First-principles data

## rock-salt tin(II) telluride (Fm-3m), -1.5% uniaxial deformation along [001]
LDA results
theoretical VBM–CBM gap: 0.00 eV
measured: unstrained SnTe (NaCl type, Fm-3m): band gap 0.3 eV

## AlP (P42/mnm), on the lattice of AlAs
PBEsol results
theoretical direct band gap: 1.800 eV
measured: unstrained AlP (zincblende, F-43m): smallest direct gap 3.62 eV (298 K)